Simulation summary

At the r2SCAN+SOC level, Mg₃Cd₂HgS₆ (P3m1) shows a formation energy of -1.15 eV/atom. At the DFT-LDA level, Rh₂PdGa (I4/mmm) shows a formation energy of -0.30 eV/atom. At the DFT (PBEsol) level, CoAgSn4 (P4/mmm) shows a formation energy of -0.05 eV/atom. In the lab, BiAsO4 (phase not stated) shows a formation enthalpy of -795.21 kJ/mol (298.15 K). According to WC, BiAsO₄ (I4₁/a) has a formation energy of -1.22 eV/atom. At the DFT (PBEsol) level, CdBe₃SeTe₃ (Amm2) shows a formation energy of -0.39 eV/atom. According to SevenNet-0+D3(BJ) (machine-learned potential), Mg4HgZnO6 (C2/m) has a formation energy of -2.13 eV/atom. According to DFT (PBEsol), Zn₆Se₅O (Pm) has a formation energy of -0.71 eV/atom. According to PET-OMat-S (machine-learned potential), Mg4Mn4Sn2SiGe (Imm2) has a formation energy of -0.10 eV/atom.